Simulation summary

rev-vdW-DF2 run on SiHI2(ads) → SiI2(ads) + H(ads) on TiSi(210) (Si termination, b < c < a setting) (remark: the barrier may be far too high, as the path may not begin at the reactant's lowest pose) finished: Si-H separation at the saddle point for the dissociating bond = 1.91 Å, ν‡ (magnitude of the imaginary frequency, fixed slab) = 695 1/cm, net atomic Bader charges summed over the adsorbate in the transition state = -0.72 e, zero-point energy correction to the forward activation energy = -0.08 eV
RPBE//rev-vdW-DF2 run on CH3F adsorbed on Al/Ir-terminated IrAl(110) (remark: the same calculation in rev-vdW-DF2 missed its lab check) finished: binding energy to the surface (negative if bound) = 0.10 eV, E_form (ref. CH4(g), HF(g), H2(g)) = 1.30 eV